First-principles data

laurionite-type HPbOBr(1 0 0) surface, 10.9 Å thick layer by hybrid DFT (HSE06) → theoretical minimum direct energy gap 3.970 eV
Pb6S5Se (space group C2/m), (100) surface, 19.2 Å film by RPBE → theoretical minimum direct energy gap 0.438 eV